Calculated properties

When Cl impurity at the (101̄3) symmetric tilt boundary with [12̄10] tilt axis in hexagonal close-packed Ru (substituting for Ru 0.9 Å from the boundary plane, one solute atom per 0.67 nm²) is calculated with r²SCAN (remark: this method missed its lab check), the solute segregation energy, referenced to a substitutional site in bulk Ru (negative values favour segregation) is -0.47 eV.